Os$_3$(CO)$_{10}$H$_2$ crystal, molecular crystal, space group P-1, 2 formula units per primitive cell by PBE0-D4//rev-vdW-DF2 (remark: the same calculation in rev-vdW-DF2 missed its lab check on differences between like compounds) → magnitude of the static lattice energy (vibrations neglected) 112.5 kJ/mol, enthalpy of sublimation at 298 K 107.5 kJ/mol, D4 contribution to ΔE$_{sub}$ (static) 127.4 kJ/mol
sublimation 1/2 Os2(C5Me5)2H4(s) → OsC10H17(g), molecular crystal, space group P2/c, 2 formula units per primitive cell by r²SCAN-D4//rev-vdW-DF2 (remark: the same calculation in rev-vdW-DF2 missed its lab check on differences between like compounds) → magnitude of the static lattice energy (vibrations neglected) 314.5 kJ/mol, enthalpy of sublimation at 298 K 307.8 kJ/mol
solid Re(C8H7)(CO)3 (C8H7 has SMILES C1=Cc2ccc[c-]2C1), molecular crystal, space group P-1, 2 formula units per primitive cell by r²SCAN+rVV10//rev-vdW-DF2 (remark: the same calculation in rev-vdW-DF2 missed its lab check on differences between like compounds) → magnitude of the static lattice energy (vibrations neglected) 112.5 kJ/mol, enthalpy of sublimation at 298 K 106.9 kJ/mol